Calculated properties

According to r²SCAN, RaAl2Ge2 (I4/mmm) (face: (0 0 1), rich: Ge) has a surface energy of the most stable (001) termination in the Ge-rich limit of 0.53 J m⁻² and a work function of the most stable (001) termination in the Ge-rich limit of 1.25 eV.